Calculated properties

clean Cu2O(111), Cl atom (in Cl4Si2; bonded to Si; one of 3 alike) of reacted Si2Cl6 (split into Cl4Si2 (on Cu and O) and 2 × Cl (on Cu)), θ = 0.81 nm⁻² by r2SCAN+rVV10 (remark: another termination may be more stable; the surface is metastable, as it has a lower form; other products may be lower) → bond length Cl-Si 2.02 Å, height above the adsorbate-free surface's top heavy atom 3.1 Å
clean NiSi(010) (Pnma setting, b the shortest axis), Cl atom (bonded to Si of the surface) of reacted NbCl5 (split into Cl3Nb (on Ni and Si), Cl (on Si) and Cl (on Ni and Si)), θ = 0.89 nm⁻² by r2SCAN+rVV10 (remark: the thin slab distorts; the surface is metastable, as it has a lower form; other products may be lower) → bond length Cl-Si (to the surface) 2.09 Å, height above the adsorbate-free surface's top heavy atom 2.1 Å